First-principles data

crystal  system  functional  remark  O 1s BE shift (initial state only) vs. mean O BE of the defect-free film [eV]  initial-state O 1s core-level binding energy shift relative to the same atom in the defect-free structure [eV]
a-InGaZnO₄ at a low density of 5.53 g/cm³  O atom (bonded to 3 In and 1 Zn; 3.11 Å from the defect) at interstitial H (charge -1; as a hydroxyl; nearest metals In at 2.5 Å, In at 2.7 Å, Ga at 2.9 Å, In at 3.0 Å and Ga at 3.0 Å)  DFT (r2SCAN)  not checked against measurements; a learned potential made the glass; it may ionize in a larger cell; metals trap two of the electrons, and in HSE06 such forms are almost never as stable as charge +1; without the cell's charged background, about 0.2 eV higher per unit of positive charge; with the core hole its sign may differ  0.11  -0.36